Compound	Symmetry	Case	Method	Remark	Result
tetragonal AlMoW2	No. 131	Cd atom occupying an Al lattice site (Cd_{Al}), 1 out of 8	DFT-HSE06	-	density of states N(E) averaged over approximately EF ± 0.4 eV 0.315 states/eV per atom
Hf4TaSe5Te5	P3m1	-	r2SCAN+D3(BJ)-ATM	-	density of states N(E) averaged over approximately EF ± 0.4 eV 0.275 states/eV per atom
HfNbZn2	P4/mmm	neutral Hf vacancy, 32-atom cell	DFT-r2SCAN	-	density of states N(E) averaged over approximately EF ± 0.4 eV 0.646 states/eV per atom
Ta2Ir6B	Fm-3m	-	OFR2	-	density of states N(E) averaged over approximately EF ± 0.4 eV 0.530 states/eV per atom
Sc5Ge3	P63/mcm	Na substituting for Ge, 1 in 12	DFT-r2SCAN	-	density of states N(E) averaged over approximately EF ± 0.4 eV 0.696 states/eV per atom
VTe2	P-3m1	Pt substituting for V, 1 in 9	rVV10	-	density of states N(E) averaged over approximately EF ± 0.4 eV 0.723 states/eV per atom; spin polarization around the Fermi energy 48.57 %; total magnetization of the cell 10.48 μB; highest spin moment of any atom 1.469 μB
rhombohedral CrTi3Te8	No. 166	neutral Te monovacancy (V_{Te}) (next to 1 Cr and 2 Ti), simulation box of 24 atoms	r2SCAN+rVV10	-	density of states N(E) averaged over approximately EF ± 0.4 eV 0.373 states/eV per atom; spin polarization around the Fermi energy 28.00 %; total magnetization of the cell 6.735 μB; highest spin moment of any atom 3.483 μB
tetragonal Ir9ZrHf2	No. 123	-	MS-PBEl	-	density of states N(E) averaged over approximately EF ± 0.4 eV 0.717 states/eV per atom
tetragonal Ga2Cu5Mg	No. 123	-	r2SCAN+D3(BJ)	-	density of states N(E) averaged over approximately EF ± 0.4 eV 0.245 states/eV per atom
Pt4SSe5Te2	P3m1	I substituting for Te (site 1 of 2), 1 in 6	rVV10	-	density of states N(E) averaged over approximately EF ± 0.4 eV 0.357 states/eV per atom
Nb2WS4Se2	-	Sb substituting for Se in a sheet, 1 in 8	DFT-PBEsol	-	density of states N(E) averaged over approximately EF ± 0.4 eV 0.524 states/eV per atom
orthorhombic BiCuAgO4	No. 74	neutral Bi self-interstitial (Bi_{i}), simulation box of 28 atoms	DFT-r2SCAN	-	density of states N(E) averaged over approximately EF ± 0.4 eV 0.258 states/eV per atom; spin polarization around the Fermi energy 18.45 %; total magnetization of the cell 1.012 μB; highest spin moment of any atom 0.538 μB
orthorhombic Ga2PdPtZr2	No. 38	-	DFT-r2SCAN	-	density of states N(E) averaged over approximately EF ± 0.4 eV 0.566 states/eV per atom
Lu2Cr2CSi2	Fmmm	-	DFT-PBEsol	-	density of states N(E) averaged over approximately EF ± 0.4 eV 0.772 states/eV per atom
tetragonal Mo3B2	No. 127	Rh atom occupying a Mo lattice site (Rh_{Mo}) (6-fold site), 1 out of 18	r2SCAN+SOC	-	density of states N(E) averaged over approximately EF ± 0.4 eV 0.481 states/eV per atom
monoclinic Nb4Ta2Si5	No. 15	-	SOGGA	-	density of states N(E) averaged over approximately EF ± 0.4 eV 0.509 states/eV per atom
orthorhombic WTaN2	No. 36	-	DFT-HSE06	-	density of states N(E) averaged over approximately EF ± 0.4 eV 0.348 states/eV per atom
tetragonal Cu4LuYO8	No. 82	-	BEEF-vdW	-	density of states N(E) averaged over approximately EF ± 0.4 eV 0.361 states/eV per atom; spin polarization around the Fermi energy 35.60 %; highest spin moment of any atom 0.255 μB
Ca5Ir3O12	P-62m	Na substituting for Ir, 1 in 6	DFT (LDA)	-	density of states N(E) averaged over approximately EF ± 0.4 eV 0.586 states/eV per atom
hexagonal Fe12SrO19	No. 194	-	BEEF-vdW	-	density of states N(E) averaged over approximately EF ± 0.4 eV 0.892 states/eV per atom; spin polarization around the Fermi energy -58.78 %; highest spin moment of any atom 3.555 μB
monoclinic ZrHfO	No. 10	-	optB88-vdW	-	density of states N(E) averaged over approximately EF ± 0.4 eV 0.454 states/eV per atom
hexagonal Ir3ScB2	No. 191	-	DFT-PBEsol	doubtful: the cell's symmetry or starting geometry may have kept it from a lower structure	density of states N(E) averaged over approximately EF ± 0.4 eV 0.401 states/eV per atom
monoclinic Si5C	No. 10	-	DFT-r2SCAN	-	density of states N(E) averaged over approximately EF ± 0.4 eV 0.082 states/eV per atom
rhombohedral Cu4CaP2	No. 166	-	DFT-HSE06	-	density of states N(E) averaged over approximately EF ± 0.4 eV 0.095 states/eV per atom